compound & space group & system & theory & remark & γ_surf [J m-2] \\
\hline
Zr6RuIn(10-10) & No. 148 & slab thickness = 4.7 Å & HSE06 & doubtful: it includes the strain energy of another functional's geometry & 1.52 \\
germanium carbide(11-20) & No. 187 & slab thickness = 8.0 Å & vdW-DF2 & doubtful: it includes the strain energy of another functional's geometry & 1.60 \\
ZrPtSi2 & Cmcm & (001) surface, 5.9 Å film & HISS & doubtful: it includes the strain energy of another functional's geometry & 1.79 \\
NbMoSi(001) & No. 62 & slab thickness = 16.1 Å & PET-MAD-S 1.6 (machine-learned potential) & - & 2.72 \\
GdAu2Si2(100) & No. 139 & slab thickness = 4.2 Å & PBEsol+SOC & - & 1.26 \\
Zr2TiIr2In3(010) & No. 38 & slab thickness = 6.4 Å & HSE06 & doubtful: it includes the strain energy of another functional's geometry & 2.02 \\
MnCu2Al Heusler alloy(110) & - & slab thickness = 8.3 Å & PBEsol & - & 1.80 \\
AuAg2Sn(100) & No. 119 & slab thickness = 8.6 Å & HSE06 & doubtful: it includes the strain energy of another functional's geometry & 0.71 \\
K2UF6 & P-62m & (10-10) surface, 5.7 Å film & HISS & doubtful: it includes the strain energy of another functional's geometry & 0.33 \\
Pd3AuSn(001) & No. 15 & slab thickness = 6.9 Å & MACE-MPA-0 (machine-learned potential) & - & 0.92 \\
BaHfAs2(11-20) & No. 166 & slab thickness = 4.0 Å & HSE06 & doubtful: it includes the strain energy of another functional's geometry & 0.55 \\
Co5NiGa6(010) & No. 65 & slab thickness = 6.0 Å & PET-OMat-S (machine-learned potential) & - & 1.27 \\
TlMnAsI6 & P312 & (11-20) surface, 7.3 Å film & r²SCAN & doubtful: it includes the strain energy of another functional's geometry & 0.05 \\
BiIn3S6(010) & No. 11 & slab thickness = 3.9 Å & LDA & doubtful: it includes the strain energy of another functional's geometry & 0.41 \\
BaMgZn2Ga2 & P-3m1 & (11-20) surface, 6.6 Å film & HSE12s & doubtful: it includes the strain energy of another functional's geometry & 0.71 \\
TiNi4Al5(110) & No. 123 & slab thickness = 6.0 Å & HSE06 & doubtful: it includes the strain energy of another functional's geometry & 1.82 \\
BaCaCdAs2(100) & No. 36 & slab thickness = 6.6 Å & PBEsol & - & 0.90 \\
Sc2SbBi(100) & No. 57 & slab thickness = 8.3 Å & optB88-vdW & doubtful: it includes the strain energy of another functional's geometry & 1.03 \\
MoCoNi2Si5(010) & No. 44 & slab thickness = 7.6 Å & optPBE-vdW & doubtful: it includes the strain energy of another functional's geometry & 1.50 \\
IrPd5 & P-6m2 & (11-20) surface, 5.5 Å film & LDA & doubtful: it includes the strain energy of another functional's geometry & 2.46 \\
Ir3Cu2(10-11) & No. 166 & slab thickness = 6.9 Å & r2SCAN+SOC & doubtful: it includes the strain energy of another functional's geometry & 2.54 \\
beta-lead dioxide(100) & No. 136 & slab thickness = 12.5 Å & PET-OMat-S (machine-learned potential) & - & 0.69 \\
SrAu2SiSe4(010) & No. 23 & slab thickness = 15.4 Å & r²SCAN & - & 0.38 \\
aluminum telluride(010) & No. 9 & slab thickness = 12.7 Å & SevenNet-l3i5 (machine-learned potential) & - & 0.22 \\
ordered Zr0.8Ti0.2N(110) & No. 87 & slab thickness = 5.0 Å & PBEsol & - & 2.42 \\
TaIrO4(100) & No. 12 & slab thickness = 11.9 Å & PET-OMat-S+D3(BJ) (machine-learned potential) & - & 1.66 \\
SrInClBr2 & P21/m & (010) surface, 14.1 Å film & HSE06 & - & 0.16 \\
CsClF6(11-20) & No. 148 & slab thickness = 7.9 Å & LDA & - & 0.17 \\
Nb2Au3(110) & No. 139 & slab thickness = 6.1 Å & PBEsol & - & 1.89 \\
Y3Ru2Zn(101) & No. 123 & slab thickness = 12.9 Å & PBEsol & - & 1.72 \\
Cr2FeAl(110) & No. 216 & slab thickness = 6.0 Å & PBEsol & doubtful & 2.60 \\
YGa3Al2(11-20) & No. 164 & slab thickness = 9.0 Å & MACE-MPA-0 (machine-learned potential) & - & 0.77 \\